crystal & space group & method & remark & result \\
\hline
Sn5GeSe12 & C2 & r²SCAN & - & theoretical band gap 1.74 eV \\
RbTlIn2I2Cl2 & P2/m & HSE06 & doubtful & average electron effective mass 0.47 m_e \\